Computed values

## Al-doped 4H-SiC (10^16 cm⁻³) grown at 2100 °C with an anion share of 1
r2SCAN results
log10 of the hole concentration in cm⁻³: 15.93
log₁₀ of the concentration of compensating charges in cm⁻³: 13.3
supersaturation of the dopant: -2.84 eV